Computed values

the aqueous cleavage of the Si-Ge bond of SiH2(GeH3)-GeH3 (a cluster model of SiGe) by NH3, 3 further explicit waters, etchant at 1 mol/L, direct path with no adduct by ωB97M-V/SMD//B3LYP-D4 (remark: this method missed its lab check; no saddle was found, so a constrained structure stands in for it) → electronic energy of the first transition state relative to the separated reactants (Si-N forms and Si-Ge breaks) 65.3 kJ/mol
aqueous-phase reaction of F⁻ with Si(SiH$_3$)F$_2$-SiH$_3$ (Si cluster model) that breaks the Si-Si bond, 1 M etchant, 3 more waters treated explicitly, associative channel by ωB97M-V/SMD//B3LYP-D4 (remark: this method missed its lab check; no saddle was found, so a constrained structure stands in for it) → electronic energy of the first transition state relative to the separated reactants (Si-F forms) -33.0 kJ/mol, electronic energy of the second transition state relative to the separated reactants (Si-Si breaks) -16.6 kJ/mol
oxidation of the Ge–Si bond in Ge(SiH$_3$)(OH)$_2$-SiH$_3$ (a cluster model of SiGe) by aqueous H$_2$O$_2$ in the presence of F⁻, 3 additional explicit water molecules, 1 M preassociated etchant, stepwise oxidation by ωB97M-V/SMD//B3LYP-D4 (remark: this method missed its lab check; no saddle was found, so a constrained structure stands in for it) → electronic energy of the first transition state relative to the separated reactants (Si-F forms) -9.6 kJ/mol
the aqueous cleavage of the Ge-Si bond of GeH(GeH3)2-SiH3 (a cluster model of SiGe) by OH⁻, 3 further explicit waters, etchant at 1 mol/L, direct path with no adduct by ωB97M-V/SMD//B3LYP-D4 (remark: this method missed its lab check; no saddle was found, so a constrained structure stands in for it) → electronic energy of the first transition state relative to the separated reactants (Ge-O forms and Ge-Si breaks) 56.3 kJ/mol
Ge–Ge oxidation in Ge(GeH$_3$)F$_2$–GeH$_3$ (Ge cluster model) by HO$_2$⁻(aq), with 3 extra water molecules treated explicitly, 1 mol L⁻¹ etchant, oxidation via a multistep mechanism by ωB97M-V/SMD//B3LYP-D4 (remark: this method missed its lab check; no saddle was found, so a constrained structure stands in for it) → electronic energy of the first transition state relative to the separated reactants (Ge-O forms) -35.7 kJ/mol
splitting of SiH$_3$-Br at the Si-Br bond by F⁻ under aqueous conditions, 1 M etchant, 3 more waters treated explicitly, associative channel by ωB97M-V/SMD//B3LYP-D4 (remark: this method missed its lab check; no saddle was found, so a constrained structure stands in for it) → electronic energy of the first transition state relative to the separated reactants (Si-F forms) -18.5 kJ/mol, electronic energy of the second transition state relative to the separated reactants (Si-Br breaks) -71.3 kJ/mol
Si-Si bond-breaking attack of OH⁻(aq) on the SiF$_3$-Si(SiH$_3$)$_3$ cluster model of silicon, 1 M etchant, 3 more waters treated explicitly, associative channel by ωB97M-V/SMD//B3LYP-D4 (remark: this method missed its lab check; no saddle was found, so a constrained structure stands in for it) → electronic energy of the first transition state relative to the separated reactants (Si-O forms and H transfer) -28.1 kJ/mol
reaction of HCl with Ga(OH)$_2$(H$_2$O)–NHGa(OH)$_2$(H$_2$O) (model compound for GaN) that cleaves the Ga–N linkage in aqueous solution, with 3 extra waters treated explicitly, 1 mol L⁻¹ preassembled etchant, metal first coordinates the incoming group by ωB97M-V/SMD//B3LYP-D4 (remark: this method missed its lab check; no saddle was found, so a constrained structure stands in for it; includes the metal's uptake of water; the metal may hold too few waters; forms with a further bridge, which can be much lower, were left out) → electronic energy of the first transition state relative to the separated reactants (Ga-Cl forms) -87.1 kJ/mol
F⁻-mediated Ge–Ge scission of Ge(SiH$_3$)$_2$(OH)-GeH$_3$ (a cluster representing SiGe) in aqueous medium, microsolvated by 3 additional H2O, c(etchant) = 1 mol/L, direct path without an adduct by ωB97M-V/SMD//B3LYP-D4 (remark: this method missed its lab check; no saddle was found, so a constrained structure stands in for it) → electronic energy of the first transition state relative to the separated reactants (Ge-F forms and Ge-Ge breaks) 50.4 kJ/mol
Ge–H bond oxidation in GeF$_3$-H by aqueous peracetic acid (PAA), with 3 extra water molecules treated explicitly, 1 mol L⁻¹ etchant, oxidation via a multistep mechanism by ωB97M-V/SMD//B3LYP-D4 (remark: this method missed its lab check; no saddle was found, so a constrained structure stands in for it) → electronic energy of the first transition state relative to the separated reactants (Ge-O forms and H transfer) -15.5 kJ/mol
attack of aqueous HF$_2$⁻ on the SiGe cluster model Ge(GeH$_3$)(SiH$_3$)(OH)-GeH$_3$ with cleavage of the Ge–Ge bond, microsolvated by 3 additional H2O, c(etchant) = 1 mol/L, direct path without an adduct by ωB97M-V/SMD//B3LYP-D4 (remark: this method missed its lab check; no saddle was found, so a constrained structure stands in for it) → electronic energy of the first transition state relative to the separated reactants (Ge-F forms and Ge-Ge breaks) 58.4 kJ/mol
H$_3$PO$_4$-assisted Si(NH$_2$)$_2$(OH)-NHSiH$_3$ + H2O reaction (aqueous Si–N cleavage, silicon nitride cluster model), 1 M etchant, 3 more waters treated explicitly, associative channel by ωB97M-V/SMD//B3LYP-D4 (remark: this method missed its lab check; the vibrations don't confirm a saddle) → electronic energy of the first transition state relative to the separated reactants (Si-O forms) -63.6 kJ/mol
aqueous-phase Ge–Ge cleavage reaction of GeH(GeH$_3$)F-GeH$_3$ (a cluster model for Ge) with F⁻, 1 M etchant, 3 more waters treated explicitly, associative channel by ωB97M-V/SMD//B3LYP-D4 (remark: this method missed its lab check; no saddle was found, so a constrained structure stands in for it) → electronic energy of the first transition state relative to the separated reactants (Ge-F forms) -29.5 kJ/mol
Si–Ge bond cleavage in SiH$_2$(GeH$_3$)-GeH$_3$ (a cluster model of SiGe) by aqueous F⁻ in the presence of NH$_4$⁺, 3 extra explicit H2O, [preassociated etchant] = 1 M, direct route, no adduct by ωB97M-V/SMD//B3LYP-D4 (remark: this method missed its lab check; no saddle was found, so a constrained structure stands in for it) → electronic energy of the first transition state relative to the separated reactants (Si-F forms and Si-Ge breaks) 48.9 kJ/mol, electronic energy of the second transition state relative to the separated reactants (Si-O forms) 23.0 kJ/mol
the aqueous cleavage of the Sn-O bond of Sn(OH)3-OIn(OH)2(H2O) (a cluster model of an oxide of In, Ga, Zn or Sn, such as IGZO or ITO) by oxalic acid, 3 further explicit waters, etchant at 1 mol/L, a path on which the metal first binds the new group by ωB97M-V/SMD//B3LYP-D4 (remark: this method missed its lab check; the vibrations don't confirm a saddle; includes the metal's uptake of water; the metal may hold too few waters; forms with a further bridge, which can be much lower, were left out) → electronic energy of the first transition state relative to the separated reactants (Sn-O forms) -87.5 kJ/mol
Si-O bond breaking by acid hydrolysis (H$_3$O⁺, aqueous) in the Si(OSiH$_3$)$_3$-OSiH$_3$ cluster model of SiO$_2$, 1 M etchant, 3 more waters treated explicitly, associative channel by ωB97M-V/SMD//B3LYP-D4 (remark: this method missed its lab check; the vibrations don't confirm a saddle; probably too high, as the hydronium must stay beside the bond) → electronic energy of the first transition state relative to the separated reactants (Si-O forms) 16.5 kJ/mol
aqueous cleavage of the Si-O bond of SiF2-O in the ring SiF2O(SiH2O) (a cluster model of strained SiO2) by acid hydrolysis with H3O⁺, 1 M etchant, 3 more waters treated explicitly, associative channel by ωB97M-V/SMD//B3LYP-D4 (remark: this method missed its lab check; no saddle was found, so a constrained structure stands in for it; probably too high, as the hydronium must stay beside the bond) → electronic energy of the first transition state relative to the separated reactants (Si-O forms) -19.5 kJ/mol
Si–H bond scission by OH⁻(aq) in the SiGe model cluster Si(GeH$_3$)F$_2$–H, 1 M etchant, 3 more waters treated explicitly, associative channel by ωB97M-V/SMD//B3LYP-D4 (remark: this method missed its lab check; no saddle was found, so a constrained structure stands in for it) → electronic energy of the first transition state relative to the separated reactants (Si-O forms and H transfer) -24.5 kJ/mol
the aqueous cleavage of the Si-Cl bond of SiH(SiH3)2-Cl (a cluster model of silicon after a halogen's etch) by water (helped by HF), 3 further explicit waters, etchant at 1 mol/L, associative path by ωB97M-V/SMD//B3LYP-D4 (remark: this method missed its lab check; no saddle was found, so a constrained structure stands in for it) → electronic energy of the first transition state relative to the separated reactants (Si-O forms) -19.3 kJ/mol
Ge–H bond cleavage in GeF$_3$-H by HF$_2$⁻ in aqueous solution, 1 M etchant, 3 more waters treated explicitly, associative channel by ωB97M-V/SMD//B3LYP-D4 (remark: this method missed its lab check; no saddle was found, so a constrained structure stands in for it) → electronic energy of the first transition state relative to the separated reactants (Ge-F forms) -19.2 kJ/mol
H$_3$PO$_4$-mediated Si–N bond cleavage in the Si(NHSiH$_3$)$_2$(OH)-NHSiH$_3$ cluster model of SiN_x in water, 1 M etchant, 3 more waters treated explicitly, associative channel by ωB97M-V/SMD//B3LYP-D4 (remark: this method missed its lab check; the vibrations don't confirm a saddle) → electronic energy of the first transition state relative to the separated reactants (Si-O forms) -38.7 kJ/mol
aqueous-phase reaction of F⁻ with SiF$_3$-SiH$_3$ (Si cluster model) that breaks the Si-Si bond, 1 M etchant, 3 more waters treated explicitly, associative channel by ωB97M-V/SMD//B3LYP-D4 (remark: this method missed its lab check; no saddle was found, so a constrained structure stands in for it) → electronic energy of the first transition state relative to the separated reactants (Si-F forms) -25.8 kJ/mol
Si–N bond cleavage by H$_3$PO$_4$ at Si(OH)$_2$-NH in the Si(OH)$_2$NH(SiH$_2$NH) ring (silicon nitride cluster model) in aqueous solution, 1 M etchant, 3 more waters treated explicitly, associative channel by ωB97M-V/SMD//B3LYP-D4 (remark: this method missed its lab check; no saddle was found, so a constrained structure stands in for it) → electronic energy of the first transition state relative to the separated reactants (Si-O forms and 3 H transfers) -57.9 kJ/mol
the aqueous oxidation of the Ga-As bond of Ga(OH)2(H2O)-AsH2 (a cluster model of GaAs) by H2O2, 2 further explicit waters, etchant at 1 mol/L, multistep oxidation by ωB97M-V/SMD//B3LYP-D4 (remark: this method missed its lab check; probably too high, as this functional overestimates saddles with a long O-O bond; includes the metal's uptake of water; the metal may hold too few waters) → electronic energy of the first transition state relative to the separated reactants (As-O forms, O-O breaks and 2 H transfers) 57.1 kJ/mol